Computed values

N on O's site near the interface of amorphous Al2O3 on amorphous InGaZnO4, 2.7 Å into the amorphous InGaZnO4 from interface 2, at a site bonded to 1 Ga + 2 In + 1 Zn | DFT-HSE06 (remark: one site in one model) | total spin magnetization in charge state +3 2 μ_B | d$_{min}$ of the N atom (bond to O, q = +3) 1.214 Å | q$_{IAO}$(N), charge state +3 -0.15 e | max. Hirshfeld spin per atom (N, q = +3) 0.88 μ_B
near-interfacial C atom occupying one Si site in a stack of SiO$_{2}$ on the polar planes of 4H-SiC, 1.3 Å into the amorphous SiO2 from interface 2, the C face, (000-1), of 4H-SiC against SiO2, at a site bonded to 4 O | DFT-HSE06 (remark: one site in one model) | total spin magnetization in charge state +1 1 μ_B | d$_{min}$ of the C atom (bond to O, q = +1) 1.276 Å | q$_{IAO}$(C), charge state +1 0.76 e | max. Hirshfeld spin per atom (O, q = +1) 0.68 μ_B
an O vacancy with 2 N in place of 2 O beside it near the interface of Al2O3 on Al0.25Ga0.75N(0001), 0.8 Å into the amorphous Al2O3 from interface 1, the Ga face, (0001), of Al0.25Ga0.75N against Al2O3 | DFT-HSE06 (remark: one site in one model) | total spin magnetization in charge state -1 1 μ_B | max. Hirshfeld spin per atom (Ga, q = -1) 0.39 μ_B
Si$_{3}$N$_{4}$/GaN(1$\bar{1}$00) interface with a nearby nitrogen vacancy, 1.6 Å into the GaN from interface 2, at a site bonded to 4 Ga | DFT-HSE06 (remark: one site in one model) | total spin magnetization in charge state +3 0.00 μ_B | d(Ga–Ga), shortest across the vacancy in the +3 charge state 3.90 Å
Zn-on-Al substitutional defect near the amorphous Al$_{2}$O$_{3}$/amorphous InGaZn$_{4}$O$_{7}$ heterointerface, 1.9 Å into the amorphous Al2O3 from interface 2, at a site bonded to 5 O | DFT-HSE06 (remark: one site in one model) | total spin magnetization in charge state 0 1 μ_B | d$_{min}$ of the Zn atom (bond to O, q = 0) 1.938 Å | q$_{IAO}$(Zn), charge state 0 1.53 e | max. Hirshfeld spin per atom (O, q = 0) 0.53 μ_B
V_O+NH near the interface of amorphous SiO$_{2}$ on amorphous InGaZnO$_{4}$, 0.3 Å into the amorphous SiO2 from interface 1 | DFT-HSE06 (remark: one site in one model; the passivant doesn't stay bonded at the defect) | total spin magnetization in charge state +1 1 μ_B | max. Hirshfeld spin per atom (N, q = +1) 0.78 μ_B
As vacancy complexed with 2 H near the Al$_{2}$O$_{3}$/Ga-terminated GaAs(001) heterointerface, 1.7 Å into the GaAs from interface 1, the upper cation-terminated (001) face of GaAs against Al2O3 | DFT-HSE06 (remark: one site in one model) | total spin magnetization in charge state 0 1 μ_B | max. Hirshfeld spin per atom (Ga, q = 0) 0.21 μ_B
O interstitial close to the Si(001)/Al$_{2}$O$_{3}$ interface, 0.5 Å into the amorphous Al2O3 from interface 2, the lower (001) face of Si against Al2O3, bonded to 2 Si at charge 0, bonded to 3 Al at charge -2 | DFT-HSE06 (remark: one site in one model; the defect moves or rebonds away from this site; its depth differs with its charge) | total spin magnetization in charge state -2 0.00 μ_B | d$_{min}$ of the O atom (bond to Al, q = -2) 1.747 Å | q$_{IAO}$(O), charge state -2 -0.93 e
V_O + H near the interface of m-HfO$_{2}$(001) on amorphous SiO$_{2}$, 2.5 Å into the monoclinic HfO2 from interface 1 | DFT-HSE06 (remark: one site in one model) | total spin magnetization in charge state 0 1 μ_B | d$_{min}$ of the H atom (bond to Hf, q = 0) 1.986 Å | q$_{IAO}$(H), charge state 0 -0.29 e | max. Hirshfeld spin per atom (Hf, q = 0) 0.32 μ_B
isolated Ir atom dissolved in a-SiOₓ of composition x = 1.5, charge -1, mean over cells' lowest sites | DFT-r2SCAN (remark: the glass is a bond-switching model) | net spin magnetization 0.0 μ_B
near-interface O vacancy complexed with 2 H atoms at o-Hf$_{0.5}$Zr$_{0.5}$O$_{2}$(100)/a-Al$_{2}$O$_{3}$, 0.0 Å into the amorphous Al2O3 from interface 1 | DFT-HSE06 (remark: one site in one model) | total spin magnetization in charge state +2 0.00 μ_B
system of one H atom and a single unsupported 1H-WS$_{2}$ sheet without defects, where it lands | RPBE-D3(0) on r²SCAN+rVV10 geometries | total magnetic moment μ$_{tot}$ (spin contribution) 1 μ_B
O vacancy with added 2 F near the interface of SiO2 on Si(001) (model 3), 0.3 Å into the Si from interface 1 | DFT-HSE06 (remark: one site in one model) | total spin magnetization in charge state 0 0.00 μ_B
vacant O site near the interface of the ZrO$_{2}$/SiO$_{2}$ stack on the (001) face of Si, 2.3 Å into the amorphous SiO2 from interface 3, the second interface of SiO2 with ZrO2, at a site bonded to 2 Si | DFT-HSE06 (remark: one site in one model) | total spin magnetization in charge state 0 0.00 μ_B | d(Si–Si), shortest across the vacancy in the 0 charge state 2.42 Å
V_O–N complex near the a-Al$_{2}$O$_{3}$/β-Ga$_{2}$O$_{3}$($\bar{2}$01) interface, 1.1 Å into the amorphous Al2O3 from interface 1 | DFT-HSE06 (remark: one site in one model) | total spin magnetization in charge state +3 0.00 μ_B | d$_{min}$ of the N atom (bond to O, q = +3) 1.226 Å | q$_{IAO}$(N), charge state +3 -0.08 e
In-on-Hf substitutional defect near the amorphous HfO$_{2}$/amorphous In$_{2}$O$_{3}$ heterointerface, 2.2 Å into the amorphous HfO2 from interface 1, at a site bonded to 6 O | DFT-HSE06 (remark: one site in one model) | total spin magnetization in charge state -1 0.00 μ_B | d$_{min}$ of the In atom (bond to O, q = -1) 2.063 Å | q$_{IAO}$(In), charge state -1 1.15 e